Calculated properties

| Formula | Space group | Functional | Remark | Excess enthalpy over a mechanical mixture of P4/nmm YOF and P4/nmm LaOF [meV/atom] |
|---|---|---|---|---|
| LaYO2F2 | P4mm | r2SCAN | doubtful: the cell and its end members may not have kept one structure | 28.17 |